Simulation summary

crystal; symmetry; case; functional; remark; mean size of an atom's magnetic moment [μB]; largest size of an atom's magnetic moment [μB]
amorphous Ni3Si (a-Ni3Si); -; melt-quenched, ferromagnetic initial moments; r²SCAN on PBEsol geometries; "one sample is partly crystalline; this functional tends to overestimate metals' moments; a learned potential made the glass"; 0.03; 0.44
amorphous VSi2 (a-VSi2); -; melt-quenched, ferromagnetic initial moments; LDA on PBEsol geometries; "not fully relaxed; a learned potential made the glass"; 0.00; 0.00
RuAl; Pm-3m; antisite disorder, long-range order parameter 0.75, where 1 is ordered and 0 random, begun with parallel moments; LDA on PBEsol geometries; -; 0.02; 1.10
Co (cobalt); P6_3/mmc; random distribution of interstitial boron, 12.0 per 100 host sites, ferromagnetic initial configuration; LDA on PBEsol geometries; "from only two cells; many defects may have changed form on relaxing; a cell changed shape, which a film might not allow"; 1.20; 1.60
Al3Ru2; I4/mmm; random distribution of Ru on the Al sublattice, 12.0 per 100 lattice sites, i.e. 20% of the Al sublattice, ferromagnetic initialization; r²SCAN on PBEsol geometries; "some moments ended antiparallel, which may not be the lowest order; a cell changed shape, which a film might not allow; this functional tends to overestimate metals' moments"; 0.07; 1.57
NiAl (nickel monoaluminide); Pm-3m; vanadium atoms randomly occupying aluminum lattice sites, 2.8 per 100 lattice sites, i.e. 6% of the Al sublattice, ferromagnetic initialization; r²SCAN on PBEsol geometries; this functional tends to overestimate metals' moments; 0.02; 1.14
Ru (ruthenium); P6_3/mmc; random distribution of Mn on the Ru sublattice, 12.0 per 100 host sites, ferromagnetic initial configuration; LDA on PBEsol geometries; -; 0.00; 0.05
FeSi2 (iron disilicide); P4/mmm; antisite mixing between the sublattices, long-range order parameter S = 0.74 (S = 1 fully ordered, S = 0 fully random), ferromagnetic starting moments; LDA on PBEsol geometries; not fully relaxed; 0.03; 1.40